DFT results

According to DFT-PBEsol, Si_P in zinc-blende boron monophosphide (1 in 27) (remark: doubtful: the moment doesn't fit the electron count, so bands are partly filled on this k-mesh) has a net spin magnetic moment per cell of 0.748 μB and a largest local magnetic moment (spin contribution) of 0.032 μB.